PbHgS [P21/m], temperature: 600, bands: hse06, doping: 20
functional: Boltzmann transport at a constant relaxation time (r²SCAN's bands fitted to HSE06's, with spin-orbit coupling)
CRTA Seebeck coefficient α at a p-type carrier density of 10²⁰ cm⁻³ and 600 K: 173 uV/K
hole conductivity effective mass m*_c (p = 10²⁰ cm⁻³, T = 600 K): 0.27 m_e
N_v*K* for holes (p = 10²⁰ cm⁻³, T = 600 K): 5.3
p-type PF_max (600 K, τ = 10 fs): 31.4 μW/(cm K²)
maximum p-type power factor along the best axis at 600 K (τ = 10 fs): 67.7 μW/(cm K²)
best-to-worst-axis S²σ ratio at 600 K, at the hole concentration that maximizes the best-axis S²σ: 7.3